Simulation summary

Formula  Symmetry  System  Theory  Remark  Result
cubic MgScIr4 intermetallic  No. 216  -  HSE06  -  volume 16.3 A^3/atom
hexagonal zirconium ruthenium silicide (Zr6RuSi2)  No. 189  -  HSE06  -  bulk modulus 131 GPa
chalcopyrite zinc tin antimonide  -  +1.6% uniaxial strain along [110]  PET-MAD-S 1.6 (machine-learned potential)  -  volume 31.7 A^3/atom
trigonal strontium calcium gold silicide (SrCaAu2Si2)  No. 164  -  PET-OMat-S (machine-learned potential)  without LO-TO splitting  highest optical phonon frequency at Γ 287 cm-1